DFT results

Task: estimate the r2SCAN with HSE06 band edges result for Zr2Cu on AlGaN2(10-10) (remark: this method failed its lab check).
Answer: n-type Schottky barrier 1.13 eV and p-type Schottky barrier 3.05 eV